formula & symmetry & functional & remark & DOS within ~0.2 eV of E$_F$ [states/eV per atom] \\
\hline
Mo3As & Pm-3n & DFT-LDA & doubtful & 0.640 \\
AlRuTi$_4$N$_2$ & #187 & HSE & - & 0.434 \\